First-principles data

Crystal; Case; Theory; Remark; Peak cross-section of the O K-edge absorption (1st of 3 peaks) [Mb]; Peak cross-section of the O K-edge absorption (2nd of 3 peaks) [Mb]; Peak cross-section of the O K-edge absorption (3rd of 3 peaks) [Mb]
amorphous InGaZnO4 of low density (5.53 g/cm³); O atom (neighbours Ga at 1.83 Å (which has 4 O), Ga at 1.85 Å (4 O), Zn at 2.06 Å (4 O)), defect-free, quenched sample 8, 1 eV broadening, energy scale calibrated to ZnO's measured peak; LAK with a full core hole on r2SCAN geometries; "not checked against measurements; a learned potential made the glass"; 1.20; 0.86; 0.42